Computed values

| formula | space group | system | lab value | theory | result |
|---|---|---|---|---|---|
| CdSnSTe | Cm, monoclinic | at p = 4.5 GPa | - | PET-OMat-S (machine-learned potential) | average volume per atom 24.8 Å3/atom |
| YPt₂Sn₂ | I4/mmm, tetragonal | - | - | HSE12 | computed band gap 0.00 eV |
| Al₃PSeS₂ | Cm, monoclinic | - | - | r2SCAN+rVV10 | mass density 2.623 g cm⁻³; nearest-neighbor distance averaged over all atoms 2.298 Å; a-axis length 6.358 Å; lattice parameter b 9.899 Å; c-axis lattice parameter 6.009 Å; interaxial angle β in the conventional cell 121.4 deg |
| YZnSn | P6₃/mmc, hexagonal | - | - | PBEsol | density of electronic states g(E) within roughly 0.4 eV on either side of the Fermi level 0.208 states/eV per atom |
| gray arsenic | - | -2.4% equibiaxial strain in (0001) | unstrained As (amorphous): band gap = 1.18 eV (300 K) | r2SCAN+rVV10 | computed band gap 0.00 eV |
| Cd₂AlIn₃Se₈ | R3̄m, rhombohedral | - | - | HSE06 | mass density 5.667 g cm⁻³; nearest-neighbor distance averaged over all atoms 2.639 Å; a-axis length 7.999 Å; c-axis lattice parameter 19.48 Å; avg. NN distance at the Se site (4 neighbors) 2.695 Å |
| BaCaCu₄O₆ | Pmm2, orthorhombic | - | - | r2SCAN | density of electronic states g(E) within roughly 0.4 eV on either side of the Fermi level 0.291 states/eV per atom |
| X2 phase yttrium monosilicate | - | -1% equibiaxial strain in (001) | - | r2SCAN | effective mass of electrons 0.60 m₀ |